Simulation summary

Q: What does LDA give for Ag3AuCa4Sb4 [Imm2, #44]?
A: The near-Fermi-level density of states (DOS, window half-width ≈ 0.4 eV) is 0.126 states/eV per atom.

Task: estimate the GGA-PBEsol result for RhRu3Sn8 [P422, #89] ((100) in-plane biaxial strain of +2%).
Answer: near-Fermi-level density of states (DOS, window half-width ≈ 0.4 eV) 0.578 states/eV per atom, strain-induced change in total energy 11.31 meV atom⁻¹ and ⟨σ∥⟩ (tension positive) 4.465 GPa

Q: What does r²SCAN+D3(BJ)-ATM give for C2SiTi2W [P-6m2, #187]?
A: The near-Fermi-level density of states (DOS, window half-width ≈ 0.4 eV) is 0.370 states/eV per atom.

Q: What does N12 give for AsPSe4Y6 [C2/m, #12]?
A: The near-Fermi-level density of states (DOS, window half-width ≈ 0.4 eV) is 0.400 states/eV per atom.

Q: What does HSEsol give for Co2Si3V [P-4m2, #115]?
A: The near-Fermi-level density of states (DOS, window half-width ≈ 0.4 eV) is 0.319 states/eV per atom.

Q: What does r²SCAN give for NbRu2Ta5 [I4/mmm, #139]?
A: The near-Fermi-level density of states (DOS, window half-width ≈ 0.4 eV) is 0.517 states/eV per atom, the ω_max(Γ) of the simulation cell is 240.8 cm-1 and the alloy formation enthalpy from the P4/mmm parent compounds Ta3Ru and Nb3Ru is -8.311 meV atom⁻¹.

Q: What does HISS give for CrPt10W [I4/mmm, #139]?
A: The near-Fermi-level density of states (DOS, window half-width ≈ 0.4 eV) is 0.514 states/eV per atom, the spin polarization near the Fermi level is -28.34 % and the max. atomic spin moment ms is 3.138 μB.

Task: estimate the WC result for MgYAu2 [P4/mmm].
Answer: near-Fermi-level density of states (DOS, window half-width ≈ 0.4 eV) 0.520 states/eV per atom

Q: What does LDA give for CdFrI3 [Pm-3m, #221]?
A: The near-Fermi-level density of states (DOS, window half-width ≈ 0.4 eV) is 0.638 states/eV per atom.

Q: What does HSE give for Nb3NiPd2Ti6 [Cmmm, #65]?
A: The near-Fermi-level density of states (DOS, window half-width ≈ 0.4 eV) is 0.744 states/eV per atom.

Task: estimate the HSE03 result for Sr5CaAg4Zn2 [C2/m].
Answer: near-Fermi-level density of states (DOS, window half-width ≈ 0.4 eV) 0.714 states/eV per atom

Task: estimate the GGA-PBEsol result for Mo3Ti [Immm, #71].
Answer: near-Fermi-level density of states (DOS, window half-width ≈ 0.4 eV) 0.776 states/eV per atom and ω_max(Γ) of the simulation cell 299.3 cm-1

Q: What does r²SCAN+rVV10 give for Au2Ti [P2/m, #10]?
A: The near-Fermi-level density of states (DOS, window half-width ≈ 0.4 eV) is 0.729 states/eV per atom, the spin polarization near the Fermi level is 29.71 % and the max. atomic spin moment ms is 1.176 μB.

Q: What does r²SCAN+D3(BJ)-ATM give for Hf2S2SeTe3Zr [Cm, #8]?
A: The near-Fermi-level density of states (DOS, window half-width ≈ 0.4 eV) is 0.167 states/eV per atom and the alloy formation enthalpy from the Cm parent compounds Hf2ZrS5Se and Hf2ZrTe5Se is 12.90 meV atom⁻¹.

Task: estimate the r²SCAN result for PtSe8SnTi2 [P2/m, #10].
Answer: near-Fermi-level density of states (DOS, window half-width ≈ 0.4 eV) 0.265 states/eV per atom

Task: estimate the r²SCAN result for NbRh2Sn [I4/mmm].
Answer: near-Fermi-level density of states (DOS, window half-width ≈ 0.4 eV) 0.605 states/eV per atom and ω_max(Γ) of the simulation cell 248.1 cm-1